[GGA-PBEsol] diffusion of the pair of substitutional Cl and a vacancy on Si sites along the coincidence interface of tetragonal WSi2(110) with Ti-terminated TiN(111), 4:9 heterointerface supercell, azimuthal angle 0.2°, misfit strain of 1.2% and 0.4% accommodated in TiN (remark: the same calculation in r2SCAN missed its lab check; an idealized interface): E_seg relative to the same defect in bulk WSi2 (negative = bound) = -2.30 eV